First-principles data

Compound, System, Theory, Remark, Arrhenius desorption activation energy of the intact molecule at 250 °C [eV], log10 of the molecular desorption rate constant in s⁻¹ at 150 °C, log10 of the molecular desorption rate constant in s⁻¹ at 250 °C, log10 of the molecular desorption rate constant in s⁻¹ at 350 °C
"clean, unfunctionalized surface of amorphous HfO2", "HfCl4 adsorbed on a full inhibitor layer of aniline (bound by aniline → C6H6N* + H*; 1.7 per nm²), 1.19 nm² of surface per supercell", transition-state theory on ωB97M-V//r²SCAN+rVV10, not checked against measurements; one patch of a glass that a learned potential made; with estimated vibrations, 2.64, -14.3, -8.3, -4.2